DFT results

vitreous Si4O5N2, reaction Si-O + H2 → Si-H + H-O of one molecule with one Si-O bond, d(Si–O) = 1.65 Å at a single typical bond before the molecule adsorbs, attacked Si: 2 O, 2 N, leaving O: 2 Si, 139° to the bond; r²SCAN+rVV10 (remark: a learned potential made the glass); net charge on the attacked Si by Bader partitioning 3.18 e; AIM charge on the departing oxygen atom -1.64 e
α-cristobalite SiO2(101) with 4.9 single silanols per nm², reaction O-AlMeCl* + N2O → O-AlCl(OMe)* + N2 (oxidant's insertion; following O-H* + AlMe2Cl → O-AlMeCl* + CH4; the grafted Al is bonded to one O and one OH of the surface), 1.63 nm² cell; HSE06-D3(BJ)//r²SCAN+rVV10 (remark: not checked against measurements); activation energy from the adsorbed state 2.03 eV; TS energy relative to isolated reactants 1.75 eV; reverse barrier from the adsorbed products 5.32 eV; overall barrier height including desorption, max(Ej − Ei) over all states i and later states j 2.03 eV